Computed values

We ran hybrid DFT (HSE06) on W-on-Zn substitutional defect near the amorphous Al2O3/amorphous InGaZn4O7 heterointerface (0.0 Å into the amorphous Al2O3 from interface 1) (remark: one site in one model; this method missed its lab check) and found that its transition level above valence band of amorphous InGaZn4O7 (+4/+3) is 1.76 eV.

When a C atom (in a molecule with no bond to the surface; bonded to 2 O and C) of intact adsorbed tBuCOOH on β-Si3N4(0001) surface with 6.0 NH2 and 6.0 NH groups per nm² (coverage 0.67 per nm²) is calculated with PBEsol ΔSCF on r²SCAN+rVV10 geometries (remark: its lab check passed, but had no case like this; less sure, as electrons probably drifted into a level that the hole pulls down), the core-level C 1s binding energy (from the vacuum level of the adsorbate-free surface, calibrated to one measured line) is 292.34 eV.

We ran rev-vdW-DF2 on the band of the O-H stretch of weakly hydrogen-bonded OH bonded to Si (the higher in wavenumber of 2 such; 2 modes per cell) at the reacting site after the step O-MoOCl3* + H → O-MoOCl2* + HCl (earlier: MoOCl4 binds at O-H and loses Cl as HCl) on OH-terminated α-cristobalite SiO2(101) with 4.9 single Si-OH groups per nm² (1.6 nm² cell) (remark: not checked against measurements; the product may have lower forms) and found that its infrared intensity (per cell, field normal to the surface) is 21 km/mol.

When the reaction SiH(CH3)2* → SiHCH3* + CH3* on Pt(111) is calculated with harmonic transition-state theory on r²SCAN+rVV10//rev-vdW-DF2 (remark: the same calculation in rev-vdW-DF2 missed its lab check on barriers; an earlier saddle may be higher; a reactant or product has no intact minimum; further bonds break past the saddle), the log10 of the forward rate constant in s⁻¹ (200 °C) is 12.4, the log10 of the forward rate constant in s⁻¹ (300 °C) is 12.2 and the log10 of the forward rate constant in s⁻¹ (400 °C) is 12.1.

When the beryllium–nitrogen complex (Be_Si–N_C) in 4H-SiC (4H polytype, charge -1, on the Si site with 4 C at 1.89 to 1.90 Å and the C site with 4 Si at 1.88 to 1.90 Å, atom: Si with 1 N at 1.82 Å and 3 C at 1.88 to 1.89 Å, 1.8 Å from the defect) is calculated with DFT (r2SCAN), the Bader charge of Si (ground state) is 2.79 e and the change in the Bader charge of Si (from the perfect crystal) is 0.05 e.

When a surface O atom (bonded to 3 Al, and to S of the adsorbate; 0.1 Å below the adsorbate-free surface's top heavy atom) beside adsorbed atomic S on clean α-Al2O3(0001) surface (coverage 0.73 per nm²) is calculated with r²SCAN ΔSCF on r²SCAN+rVV10 geometries (remark: its lab check passed, but had no case like this), the core-level O 1s binding energy (from the vacuum level of the adsorbate-free surface, calibrated to one measured line) is 537.23 eV, the core-level O 1s binding-energy shift (relative to the substrate's own line) is 1.89 eV, the initial-state part of the O 1s shift (relative to the substrate's own line) is 1.95 eV and the final-state (screening) part of the O 1s shift (relative to the substrate's own line) is -0.06 eV.

We ran r²SCAN on HSE06 geometries on Pt on Si's site next to Te on Si's site in diamond cubic Si (Fd-3m) (charge +1, spin 1/2, about Cs symmetry) and found that its net spin on all the Pt atoms is 0.21 electrons, its net spin on all the Si atoms is 0.78 electrons and its net spin on all the Te atoms is 0.01 electrons.

We ran DFT-LDA on tetragonal P42/nmc Hf0.5Zr0.5O2 co-doped with La on 3.12% of cation sites and H on 1.56% of anion sites (stress-free, one quasi-random Zr16Hf15LaO63H cell) (remark: not checked against measurements) and found that its shortest edge of the pseudocubic cell is 5.035 Å, its middle edge of the pseudocubic cell is 5.043 Å and its longest edge of the pseudocubic cell is 5.120 Å.

When oxygen trapped by the vanadium vacancy in hexagonal V2AlC (P63/mmc, no. 194) (O next to 3 Al and 1 V) is calculated with DFT (r2SCAN), the vibrational energy ħω of O in the fixed host (lowest of three modes) is 44 meV, the vibrational energy ħω of O in the fixed host (middle of three modes) is 75 meV and the vibrational energy ħω of O in the fixed host (highest of three modes) is 75 meV.

When one Kr atom in methyl-terminated OSG (SiCOH) with Me/Si = 1.0 (Si22C22O33H66 cell) (at one cell's lowest site, centred 2.64 Å from the nearest atom of the undisturbed glass, closest contact Kr to H 2.80 Å) is calculated with r²SCAN+rVV10 (remark: not checked against measurements; the glass is a bond-switching model), the solution energy (from the free gas, negative if bound) is -0.22 eV and the zero-point correction to the solution energy is 0.01 eV.

We ran HISS on nickel substituting for aluminum in rhombohedral LaAlO3 (net spin 0 μB at charge +1 and 1 μB at charge 0) (remark: such values missed their lab check) and found that its relaxation energy (charge +1, from the geometry of charge 0) is 1.23 eV, its Huang Rhys factor (charge +1, from the geometry of charge 0) is 25, its effective phonon energy (charge +1, along the +1/0 configuration coordinate) is 43 meV, its relaxation energy (charge 0, from the geometry of charge +1) is 1.33 eV, its Huang Rhys factor (charge 0, from the geometry of charge +1) is 27 and its effective phonon energy (charge 0, along the +1/0 configuration coordinate) is 43 meV.

We ran DFT (r2SCAN) on Ru-for-Co substitution at the fluorite CoSi2 Σ3 (112)[1-10] STGB (substituting on the most open Co site, one solute atom per 1.04 nm²) (remark: not checked against measurements) and found that its segregation energy from a substitutional site in bulk CoSi2 (negative if bound) is -1.02 eV.

When single Zr atom on free-standing monolayer 1H-MoSe2 with one Se of the top layer substituted by O is calculated with HSE06+rVV10 on r²SCAN+rVV10 geometries (remark: not checked against measurements; the top is a crossing of two electronic states; the highest hop lies on one face, not in the crossing; a lower state that displaces an atom of the sheet isn't counted), the barrier to pass through the sheet from its deepest site is 2.20 eV.

When a (0001)-oriented surface of hexagonal ZnS (P63mc, no. 186) (wurtzite structure, 18.8 Å slab, with a stepped cut in a cell of 7.62 × 7.62 Å at 60°, on one of the slab's two faces, for the S atom 0.11 Å below the outermost atom) is calculated with DFT (r2SCAN) (remark: may depend on the slab's thickness), the Bader charge is -0.96 e and the shortest S-Zn distance is 2.338 Å.

We ran r²SCAN ΔSCF on r²SCAN+rVV10 geometries on a C atom (bonded to 3 H and N) of intact adsorbed MeNH2 on NiSi(010) (clean surface, Pnma indexing, b = shortest axis) (coverage 0.89 per nm²) (remark: not checked against measurements; the thin slab distorts; the surface is metastable, as it has a lower form) and found that its core-level C 1s binding-energy shift (relative to C bonded to 3 H and N in gaseous MeNH2, after adding the adsorbate-free surface's work function) is -0.13 eV, its initial-state part of the C 1s shift (relative to C bonded to 3 H and N in gaseous MeNH2, after adding the adsorbate-free surface's work function) is 2.22 eV and its final-state (screening) part of the C 1s shift (relative to C bonded to 3 H and N in gaseous MeNH2, after adding the adsorbate-free surface's work function) is -2.35 eV.

We ran PBEsol on r²SCAN geometries on cadmium diffusion via vacancies in cubic RuSi (Pm-3m, no. 221) (on Ru's site, paired with a vacancy of Ru) (remark: not checked against measurements; may not be converged with the cell's size) and found that its solute-vacancy binding energy (positive if they attract) is 0.30 eV.

When Zn(C2H5)2 on Cl/Ir(111) at an Cl precoverage of 6.8 atoms/nm² (1.03 nm² cell) is calculated with RPBE//rev-vdW-DF2 (remark: the same calculation in rev-vdW-DF2 missed its lab check on clean surfaces; an adsorbed state may be short-lived; it may split as it lands), the adsorption energy (negative if bound) is 0.42 eV and the change in adsorption energy from the clean surface (positive if weaker) is 0.46 eV.

When the dissociation of adsorbed Si3H8 into adsorbed SiH3SiH2SiH2 and H on O-covered, Si-terminated tetragonal WSi2(112) (12.9 O nm⁻²) (1.24 nm² cell) is calculated with harmonic transition-state theory on r²SCAN+rVV10//rev-vdW-DF2 (remark: the same calculation in rev-vdW-DF2 missed its lab check on clean surfaces' barriers; the surface itself rearranges; may include a further rebuilding of the surface), the log10 of the backward rate constant in s⁻¹ (300 °C, per site at unit coverages) is -0.4 and the log10 of the reaction probability per collision from the gas (300 °C, if the layer doesn't block it) is -8.7.

We ran r²SCAN with semicore states on an O atom (bonded to 2 In and 1 Ga at 1.82 to 2.12 Å) in amorphous In-Ga oxide (In:Ga = 1:1) (defect-free, quenched sample 7) (remark: such values missed their lab check; a learned potential made the glass) and found that its quadrupole coupling C_Q of ¹⁷O is 4.79 MHz.

When an O atom (neighbours Ga at 1.86 Å (which has 4 O), Zn at 1.97 Å (5 O), Zn at 2.03 Å (4 O), Zn at 2.07 Å (4 O)) in a-InGaZnO (In:Ga:Zn = 1:3:6) (defect-free, quenched sample 6) is calculated with DFT (r2SCAN) (remark: not checked against measurements; a learned potential made the glass), the initial-state O 1s binding-energy shift (relative to its element's mean in the defect-free film) is -0.04 eV.

We ran harmonic transition-state theory on optB88-vdW//rev-vdW-DF2 on the reaction SiH3N(CH3)2* → N(CH3)2* + SiH3* on Ni-terminated δ-Ni2Si(100) (axes b < a < c) precovered with 2.9 PF3 per nm² (1.05 nm² cell) (remark: the same calculation in rev-vdW-DF2 missed its lab check on clean surfaces' barriers; may be too fast, as any rise to the separated fragments isn't counted) and found that its log10 of the reaction probability per collision from the gas (300 °C, if the layer doesn't block it) is 0.0.

We ran r²SCAN with semicore states on an O atom (bonded to 4 In at 2.14 to 2.44 Å) in a-InGaZnO (In:Ga:Zn = 3:2:1) (defect-free, quenched sample 4) (remark: such values missed their lab check; a learned potential made the glass) and found that its quadrupole coupling C_Q of ¹⁷O is 3.33 MHz.

When polar orthorhombic (Pca21) ZrO2 with Ba on 6.25% of the cation sites and Nb on 12.5% of the cation sites (stress-free, one quasi-random Zr26Nb4Ba2O64 cell) is calculated with hybrid DFT (HSE06) (remark: not checked against measurements), the calculated band gap (counting any defect levels) is 4.19 eV.

When the SiBrI3* → SiBrI2* + I* step on ZrSi2(021) with Si termination and axes c < a < b is calculated with harmonic transition-state theory on r²SCAN+rVV10//rev-vdW-DF2 (remark: the same calculation in rev-vdW-DF2 missed its lab check on barriers; no saddle, as the path falls straight to the products), the log10 of the backward rate constant in s⁻¹ (300 °C, per site at unit coverages) is -5.0 and the log10 of the reaction probability per collision from the gas (300 °C) is 0.0.